Calculated properties

## orthorhombic La2Zn6SiGe (Amm2)
WC results
density of electronic states g(E) within roughly 0.4 eV on either side of the Fermi level: 0.279 states/eV per atom
LaZn3Si–LaZn3Ge mixing energy (I4mm endmembers as reference): 0.005 meV per atom

## tetragonal LaScGa2 (P4/mmm)
DFT (PBEsol) results
density of electronic states g(E) within roughly 0.4 eV on either side of the Fermi level: 0.624 states/eV per atom

## monoclinic Co4Ni3Ag (P2/m), neutral vacancy on the Ni sublattice (next to 2 Ag, 7 Co and 3 Ni), periodic cell with 32 atoms
r2SCAN meta-GGA results
density of electronic states g(E) within roughly 0.4 eV on either side of the Fermi level: 0.899 states/eV per atom
DOS spin polarization near E_F: -69.41 %
M_tot per cell: 38.21 Bohr magnetons
maximum local spin moment: 2.085 Bohr magnetons

## cubic Y3GeC (Pm-3m)
DFT (PBEsol) results
density of electronic states g(E) within roughly 0.4 eV on either side of the Fermi level: 0.414 states/eV per atom
shear modulus (VRH average): 66.31 GPa
E_Hill: 159.1 GPa
elastic tensor component C11: 204.9 GPa
elastic tensor component C12: 30.16 GPa
elastic tensor component C44: 55.08 GPa

## rhombohedral Ti3Pd4 (R-3), substitutional Cu on the Pd site (8-fold site), 1 of 16 replaced
r2SCAN meta-GGA results
density of electronic states g(E) within roughly 0.4 eV on either side of the Fermi level: 0.956 states/eV per atom

## tetragonal Ag4In (I4/m), substitutional Li on the Ag site, doped with 25% lithium
r2SCAN meta-GGA results
density of electronic states g(E) within roughly 0.4 eV on either side of the Fermi level: 0.263 states/eV per atom

## ScSnTe (P4/nmm), Ti substituting for Sc, 1 in 8
HSE06 hybrid DFT results
density of electronic states g(E) within roughly 0.4 eV on either side of the Fermi level: 0.328 states/eV per atom

## tetragonal Ru2Ni3CuAl6 (P4mm), neutral antisite Cu on the Ru sublattice (site 2 of 2), periodic cell with 48 atoms
AM05 results
density of electronic states g(E) within roughly 0.4 eV on either side of the Fermi level: 0.379 states/eV per atom

## tetragonal LaSnSe (I4/mmm), neutral antisite Se on the Sn sublattice, periodic cell with 30 atoms
HSE06 hybrid DFT results
density of electronic states g(E) within roughly 0.4 eV on either side of the Fermi level: 0.341 states/eV per atom

## monoclinic Ti11PdIr4 (C2), middle pair
HSE06 hybrid DFT results
density of electronic states g(E) within roughly 0.4 eV on either side of the Fermi level: 0.769 states/eV per atom

## SnGe11 (R3), neutral Sn vacancy, 48-atom cell
HSE06 hybrid DFT results
density of electronic states g(E) within roughly 0.4 eV on either side of the Fermi level: 0.136 states/eV per atom

## rhombohedral Ta8CrCo15 (R-3m)
DFT-LDA results
density of electronic states g(E) within roughly 0.4 eV on either side of the Fermi level: 1.378 states/eV per atom

## trigonal RhPt2Ga2 (P-3m1)
r²SCAN+SOC results
density of electronic states g(E) within roughly 0.4 eV on either side of the Fermi level: 0.230 states/eV per atom

## Y3Pt8Cu (P1)
r2SCAN meta-GGA results
density of electronic states g(E) within roughly 0.4 eV on either side of the Fermi level: 0.542 states/eV per atom

## LaPt4Ge12 (Im-3), neutral Ge interstitial, 34-atom cell
DFT (PBEsol) results
density of electronic states g(E) within roughly 0.4 eV on either side of the Fermi level: 0.358 states/eV per atom

## MAX-phase Mo2GaC, substitutional Cd on the Ga site, 1 of 8 replaced
MS0 results
density of electronic states g(E) within roughly 0.4 eV on either side of the Fermi level: 0.547 states/eV per atom

## tetragonal PdNiGe (P4/nmm), substitutional Cr on the Ge site, 1 of 8 replaced
DFT-LDA results
density of electronic states g(E) within roughly 0.4 eV on either side of the Fermi level: 0.424 states/eV per atom
DOS spin polarization near E_F: 48.02 %
M_tot per cell: 3.351 Bohr magnetons
maximum local spin moment: 2.906 Bohr magnetons

## monoclinic Zr3CoSi3 (C2/m)
DFT-LDA results
density of electronic states g(E) within roughly 0.4 eV on either side of the Fermi level: 0.561 states/eV per atom

## FeIr6Pt (P4/mmm), neutral Ir vacancy (next to 8 Ir and 4 Pt), 32-atom cell
HSE06 hybrid DFT results
density of electronic states g(E) within roughly 0.4 eV on either side of the Fermi level: 0.686 states/eV per atom
DOS spin polarization near E_F: 0.44 %
M_tot per cell: 13.94 Bohr magnetons
maximum local spin moment: 3.645 Bohr magnetons

## ScAgZn2 (Fm-3m), neutral Sc-on-Ag antisite, 32-atom cell
r2SCAN meta-GGA results
density of electronic states g(E) within roughly 0.4 eV on either side of the Fermi level: 0.402 states/eV per atom

## rhombohedral SrRu2IrGa4 (R-3m), neutral Sr interstitial, periodic cell with 32 atoms
r²SCAN+SOC results
density of electronic states g(E) within roughly 0.4 eV on either side of the Fermi level: 0.497 states/eV per atom

## monoclinic ordered Zr0.5Ti0.5Se2 (P2/m), substitutional In on the Ti site, 1 of 4 replaced
HSE06+D3(BJ) results
density of electronic states g(E) within roughly 0.4 eV on either side of the Fermi level: 0.215 states/eV per atom

## tetragonal MgIn2Bi (P4/mmm), neutral vacancy on the Bi sublattice, periodic cell with 32 atoms
r2SCAN meta-GGA results
density of electronic states g(E) within roughly 0.4 eV on either side of the Fermi level: 0.454 states/eV per atom

## rhombohedral V5Al2C3 (R-3m), neutral vacancy on the C sublattice (site 1 of 2), periodic cell with 40 atoms
DFT-LDA results
density of electronic states g(E) within roughly 0.4 eV on either side of the Fermi level: 0.577 states/eV per atom

## hexagonal YZr11 (P6/mmm), neutral vacancy on the Zr sublattice (next to 12 Zr), periodic cell with 36 atoms
DFT-LDA results
density of electronic states g(E) within roughly 0.4 eV on either side of the Fermi level: 1.331 states/eV per atom

## monoclinic Cu2RhSe4 (P2/m), neutral N in an interstitial position, periodic cell with 28 atoms
BEEF-vdW results
density of electronic states g(E) within roughly 0.4 eV on either side of the Fermi level: 0.380 states/eV per atom

## tetragonal SrAg4 (I4/mmm), neutral vacancy on the Ag sublattice (8-fold site), periodic cell with 25 atoms
r²SCAN+SOC results
density of electronic states g(E) within roughly 0.4 eV on either side of the Fermi level: 0.330 states/eV per atom

## orthorhombic RbUCuS3 (Cmcm)
DFT-LDA results
density of electronic states g(E) within roughly 0.4 eV on either side of the Fermi level: 1.044 states/eV per atom
DOS spin polarization near E_F: 95.63 %
maximum local spin moment: 1.755 Bohr magnetons

## CaLa3Se4 (Cmmm)
r²SCAN+D3(BJ)-ATM+SOC results
density of electronic states g(E) within roughly 0.4 eV on either side of the Fermi level: 0.511 states/eV per atom

## Y2Ni3MnGe4 (C222), Fe substituting for Ni (4-fold site), 1 in 9
r2SCAN meta-GGA results
remark: not the ground state
density of electronic states g(E) within roughly 0.4 eV on either side of the Fermi level: 0.469 states/eV per atom
DOS spin polarization near E_F: -7.38 %
M_tot per cell: 13.49 Bohr magnetons
maximum local spin moment: 3.694 Bohr magnetons

## Mg2Sc2Ag3 (R-3m)
DFT (PBEsol) results
density of electronic states g(E) within roughly 0.4 eV on either side of the Fermi level: 0.610 states/eV per atom

## Ca2Pt3Cu (R-3m), neutral Cu vacancy, 24-atom cell
TM results
density of electronic states g(E) within roughly 0.4 eV on either side of the Fermi level: 0.508 states/eV per atom